Computed values

Al1 Co2 La1 O5 (space group P6_3/mmc)
functional: r²SCAN+U
calculated density: 5.16 g/cm3
formation energy with respect to competing phases: 206 meV/atom

Cr1 O4 Ru8 Ti3 Zr12 (space group R-3m)
functional: r2SCAN
maximum on-site magnetic moment: 2.66 Bohr magnetons
magnetisation μ0M: 0.00 T
unsigned degree of spin polarisation at EF: 0.00 %
E(lowest non-FM order) − E(FM): -6 meV per magnetic atom

La1 N6 Nb1 Ta2 (space group C2/m)
functional: r2SCAN
calculated density: 8.54 g/cm3
formation energy with respect to competing phases: 25 meV/atom
crystal binding energy relative to isolated atoms: 6.82 eV atom⁻¹

As2 Cs2 Pt1 (space group Cmcm)
functional: r2SCAN
shear modulus μ: 9 GPa
elastic modulus (E): 23 GPa

As3 Co1 Cu1 Mg1 Zn2 (space group R-3m)
functional: r²SCAN+rVV10
formation energy per atom: -0.2 eV atom⁻¹

N6 Ti3 W1 (space group P6_3/mcm)
functional: r2SCAN
formation energy per atom: -0.9 eV atom⁻¹

pyrochlore La2Mo2O7
functional: r2SCAN
B0: 188 GPa

Ti4Fe7CuSn2Ge2 (space group Cmm2)
functional: r2SCAN
maximum on-site magnetic moment: 2.17 Bohr magnetons
magnetisation μ0M: 0.08 T
unsigned degree of spin polarisation at EF: 13 %
E(lowest non-FM order) − E(FM): -36.9 meV per magnetic atom

Be7 Mg1 S8 (space group C2)
functional: diffusion Monte Carlo on cohesion (with LDA's fixed nodes)
diffusion Monte Carlo cohesive energy: 4.33 eV atom⁻¹

Hg1 Sr1 (space group Pm-3m)
functional: r2SCAN
formation energy per atom: -0.6 eV atom⁻¹

Mn1 O5 Rh1 Zr1 (space group P2_1/c)
functional: r²SCAN+U
calculated density: 6.33 g/cm3
formation energy with respect to competing phases: 30 meV/atom

LiAlSiO4·H2O (space group Pna21)
functional: HSE06
calculated Eg (direct): 6.73 eV